DFT results

- LiTiO$_{2}$ in I4$_{1}$/amd, #141: DFT (PBEsol) volume per atom 8 Å³/atom